Q: What does r2SCAN+rVV10 with HSE06 band edges give for layered LiNbO2(0001) on top of trigonal SnS2(0001)?
A: The VBM of LiNbO2 relative to SnS2 is 2.23 eV and the CBM of LiNbO2 relative to SnS2 is 2.31 eV.

Q: What does r2SCAN+rVV10 give for RbLaS2 [R-3m]?
A: The bulk modulus K is 42 GPa.

Task: estimate the a dielectric-dependent hybrid+SOC result for a BaTiO3/LaAl0.5Sc0.5O3 heterostructure, strained to BaTiO3 (001) (remark: this method failed a lab check: barrier for electrons).
Answer: CBM of LaAl0.5Sc0.5O3 relative to BaTiO3 2.73 eV

Q: What does r2SCAN+rVV10 give for trigonal SrZn2P2(10-11) with a fcc Al(100) overlayer (remark: this method failed a lab check: work of separation)?
A: The work of separation is 0.744 J m⁻².

Task: estimate the HSE06+SOC result for Zn0.3125Cd0.6875Te/Zn0.3125Cd0.5Mg0.1875S0.25Te0.75 on Zn0.375Cd0.625Te(001).
Answer: CBM of Zn0.3125Cd0.5Mg0.1875S0.25Te0.75 relative to Zn0.3125Cd0.6875Te -0.153 eV, VBM of Zn0.3125Cd0.6875Te relative to Zn0.3125Cd0.5Mg0.1875S0.25Te0.75 0.177 eV, calculated band gap E_g of Zn0.3125Cd0.6875Te 1.40 eV and calculated band gap E_g of Zn0.3125Cd0.5Mg0.1875S0.25Te0.75 1.43 eV

Task: estimate the r2SCAN+rVV10 with HSE06 band edges result for monoclinic Al2O3(100) on top of orthorhombic PbZrO3(001).
Answer: VBM of Al2O3 relative to PbZrO3 -0.815 eV and CBM of Al2O3 relative to PbZrO3 2.29 eV

Q: What does r2SCAN with HSE06 band edges give for NbSi2/InAlAs2(001) (remark: this method failed a lab check: a barrier's change between two contacts on one III–V crystal; this method failed a lab check: a barrier's change between two nitrides or other such compounds on Si or Ge)?
A: The barrier height Φ_Bn is 0.535 eV and the barrier height Φ_Bp is 0.825 eV.

Task: estimate the r2SCAN+rVV10 result for cubic C(100) with a hexagonal AlN(10-10) overlayer, fit 3.
Answer: shortest interatomic distance across the interface 1.31 angstrom